First-principles data

AcBi2 (C2/m, #12) | r2SCAN+rVV10 | K0: 49 GPa
OsRh3In4 (Im-3m, #229) | r2SCAN+rVV10 | K0: 190 GPa
Sc3ZrH4S2 (P3m1, #156) | DFT-PBEsol | K0: 115 GPa
YSc7O4 (R3m, #160) | DFT-PBEsol | K0: 103 GPa
NbMoO4 (I4_1md, #109) | r2SCAN+U | K0: 215 GPa
PtSnS4 (R-3m, #166) | r2SCAN+rVV10 | K0: 43 GPa
Be3CoS4 (I-42m) | DFT-r2SCAN | K0: 91 GPa
BeTiBO4 (Pnma, #62) | DFT-r2SCAN | K0: 218 GPa